Simulation summary

## lithium orthosilicate (Li4SiO4) (Cmcm)
LAK results
remark: doubtful
harmonic average of the effective mass of holes over crystal directions: 2.828 mₑ

## Al1 Ga1 In1 S6 Sc1 (Cm)
revPBE results
harmonic average of the effective mass of holes over crystal directions: 0.621 mₑ

## Ge1 N8 Si4 Sn1 (Pm)
r²SCAN results
harmonic average of the effective mass of holes over crystal directions: 1.202 mₑ
mixing enthalpy with respect to Pm SnGe5N8 and Pm SnSi5N8: -16.32 meV/atom

## Se1 Te1 W1 (P-3m1), two-dimensional structure, 1 layer
LDA results
harmonic average of the effective mass of holes over crystal directions: 0.446 mₑ

## Bi1 S3 Sb3 Te3 (Cm), two-dimensional structure, 2 layers
LDA results
remark: doubtful: the gap is so narrow that the bands may be inverted
harmonic average of the effective mass of holes over crystal directions: 0.525 mₑ

## LuAP (LuAlO3) (R3c)
LDA results
remark: doubtful
harmonic average of the effective mass of holes over crystal directions: 1.727 mₑ

## Ca8Bi3SbO2 (Amm2)
PBE results
harmonic average of the effective mass of holes over crystal directions: 0.201 mₑ
mixing enthalpy with respect to I4/mmm Ca4Sb2O and I4/mmm Ca4Bi2O: -0.019 meV/atom

## Ag2 Na1 S4 Sb1 (I-42m)
LDA results
remark: doubtful
harmonic average of the effective mass of holes over crystal directions: 0.676 mₑ

## GeAsSe (Pnna), sheet, 3 layers
r²SCAN+D3(BJ) results
harmonic average of the effective mass of holes over crystal directions: 1.198 mₑ

## Ge1 O8 Si1 Sn2 (Pmmm)
PBE results
harmonic average of the effective mass of holes over crystal directions: 1.813 mₑ

## As1 Sc1 Se2 Te1 (R3m)
r²SCAN+D3(BJ) results
harmonic average of the effective mass of holes over crystal directions: 0.173 mₑ

## Ba1 O6 Pb1 Sn1 Ti1 (F-43m)
LDA results
remark: doubtful
harmonic average of the effective mass of holes over crystal directions: 1.617 mₑ

## CrOCl (Pmmn), sheet, 1 layer
r²SCAN+rVV10 results
harmonic average of the effective mass of holes over crystal directions: 0.887 mₑ
max. atomic spin moment ms: 2.436 μB

## Cd1 Mg4 O6 Zn1 (P1)
PBEsol results
harmonic average of the effective mass of holes over crystal directions: 1.127 mₑ
mixing enthalpy with respect to R3 CdZn5O6 and R3 CdMg5O6: -2.786 meV/atom

## K2AlInTe4 (I-42m)
LDA results
harmonic average of the effective mass of holes over crystal directions: 0.564 mₑ
mixing enthalpy with respect to I4/mcm KInTe2 and I4/mcm KAlTe2: 3.104 meV/atom

## LiCuAgTeS3I (P1)
PBE results
harmonic average of the effective mass of holes over crystal directions: 0.674 mₑ
G_VRH: 9.70 GPa
Hill Young's modulus EH: 26.37 GPa
maximum zone-centre phonon frequency ω_max of the modelled cell: 325.1 1/cm
mixing enthalpy with respect to Cm Li2CuTeS3I and Cm CuAg2TeS3I: 0.221 meV/atom